additional zinc atom in the amorphous Zr41Si11N48 matrix, inserted into the largest voids, then relaxed, average over sites by DFT (r2SCAN) (remark: a learned potential made the glass) => QTAIM charge of Zn at the equilibrium position 0.31 e, volume assigned to zinc at rest by Bader partitioning of the charge density 15.1 Å³, magnetic moment of Zn at rest 0 μ_B, minimum interatomic distance to Zn at its resting site 1.99 Å
GaN, indium–zinc defect pair (In(Ga)–Zn(Ga)), charge -1, atom: Zn with 4 N at 2.00 to 2.02 Å, part of the defect by DFT (r2SCAN) => ground-state partial charge on zinc from Bader analysis 1.10 e
Mo (Im-3m), (100) cleavage with Zn replacing Mo atoms at the fracture plane, Zn at the cleaved surface after relaxation, Zn areal density 2.52 nm⁻², i.e. 1 per 4 in-plane primitive cells, uncharged cell, interlayer spacing 1.58 Å at the cut by DFT (r2SCAN) (remark: r2SCAN probably overstates the clean faces' magnetism) => Zn Bader charge -0.20 e, shortest Zn-Mo interatomic distance 2.716 Å, signed perpendicular distance Δz of Zn above the outermost atom of the host 0.18 Å
RhSi (Pnma), zinc-on-silicon substitution by DFT (r2SCAN) => Zn Bader charge 0.40 e, local magnetic moment on Zn 0 μ_B, relaxation volume 1.7 Å³, shortest Zn-Rh interatomic distance 2.48 Å, shortest Zn-Si interatomic distance 2.65 Å
cuprite Cu2O, sodium–zinc defect pair (Na(Cu)–Zn(Cu)), charge +1, atom: Zn with 2 O at 1.83 to 1.86 Å, part of the defect by DFT (r2SCAN) => ground-state partial charge on zinc from Bader analysis 1.00 e
TiB2 (P6/mmm), Zn migration by the interstitial mechanism by DFT (r2SCAN) => Bader charge on Zn in the most stable configuration -0.34 e, local magnetic moment on Zn in the most stable configuration 0 μ_B, defect-induced volume change upon relaxation, lowest-energy state 19.1 Å³, minimum Zn-B distance in the ground state 1.92 Å, minimum Zn-Ti distance in the ground state 2.43 Å
additional zinc atom in the amorphous NbN matrix, inserted into the largest voids, then relaxed, average over sites by DFT (r2SCAN) (remark: a learned potential made the glass) => electrons lost by Zn at the lowest-barrier hop's transition state (Bader analysis) 0.26 e, Bader volume of Zn at the transition state of the easiest hop 14.3 Å³, local magnetic moment of Zn at the transition state of the lowest-barrier jump 0 μ_B, distance between Zn and the closest neighboring atom at the saddle point of the lowest-barrier jump 2.19 Å
substitutional Zn on the Zr site in amorphous Ru50Zr50, mean across local environments, one per site by DFT (r2SCAN) (remark: a learned potential made the glass) => q_Bader(Zn) -0.02 e, atoms-in-molecules (AIM) volume of Zn 14.9 Å³, magnetic moment of Zn 0 μ_B, NN distance around Zn 2.66 Å
HfC (Fm-3m), diffusion of interstitial zinc by DFT (r2SCAN) => Bader charge on Zn in the most stable configuration 0.41 e, local magnetic moment on Zn in the most stable configuration 0 μ_B, defect-induced volume change upon relaxation, lowest-energy state 17.7 Å³, minimum Zn-C distance in the ground state 2.03 Å, minimum Zn-Hf distance in the ground state 2.32 Å
substitutional Zn on the W site in amorphous W39Si23N38, mean across local environments, one per site by DFT (r2SCAN) (remark: a learned potential made the glass) => q_Bader(Zn) 0.49 e, atoms-in-molecules (AIM) volume of Zn 12.3 Å³, magnetic moment of Zn 0 μ_B, NN distance around Zn 2.12 Å
α-Al2O3, zinc–copper defect pair (Zn(Al)–Cu(i)), charge 0, atom: Zn with 6 O at 1.89 to 2.33 Å, part of the defect by DFT (r2SCAN) => ground-state partial charge on zinc from Bader analysis 1.32 e